Computed values

Task: estimate the a search for hops corrected in HSE06 (with a learned potential, which alone relaxed some or all structures) result for GdAsO4 (I41/a) (ion: H, by: interstitial, directions: 1).
Answer: HSE06-calculated migration energy Em of H_i along the easiest route 0.29 eV

Q: What does a search for hops corrected in HSE06 (with a learned potential, which alone relaxed some or all structures) give for the lanthanum gallium hafnium oxide La₃Ga₅HfO₁₄ (P321) (ion: H, by: interstitial, directions: 1)?
A: The HSE06-calculated migration energy Em of H_i along the easiest route is 0.66 eV.

Task: estimate the a search for hops corrected in HSE06 (with a learned potential, which alone relaxed some or all structures) result for GdLuO3 (Pnma).
Answer: HSE06-calculated migration energy Em of H_i along the easiest route 0.56 eV

Task: estimate the a search for hops corrected in HSE06 (with a learned potential, which alone relaxed some or all structures) result for AlGaSiO₅ (Pnma) (ion: H, by: interstitial, directions: 1).
Answer: HSE06-calculated migration energy Em of H_i along the easiest route 0.22 eV

Q: What does a search for hops corrected in HSE06 (with a learned potential, which alone relaxed some or all structures) give for Os₂LuSiC (Cmcm) (ion: H, by: interstitial, directions: 1)?
A: The HSE06-calculated migration energy Em of H_i along the easiest route is 0.35 eV.

Task: estimate the HSE06 (on a learned potential's structures, which DFT didn't relax again where its forces were small, with any size correction from that potential's own relaxations, and in HSE06's lattice) result for pyrochlore Y₂Ge₂O₇ (ion: H, by: interstitial, directions: 1).
Answer: HSE06-calculated migration energy Em of H_i along the easiest route 0.74 eV

Task: estimate the a search for hops corrected in HSE06 (with a learned potential, which alone relaxed some or all structures) result for the indium gallium aluminum oxide InGa₂AlO₆ (P2₁/m) (ion: H, by: interstitial, directions: 1).
Answer: HSE06-calculated migration energy Em of H_i along the easiest route 0.23 eV

Q: What does a search for hops corrected in HSE06 (with a learned potential, which alone relaxed some or all structures) give for the magnesium zinc oxide Mg₂ZnO₃ (P3̄m1) (ion: H, by: interstitial, directions: 1)?
A: The HSE06-calculated migration energy Em of H_i along the easiest route is 0.64 eV.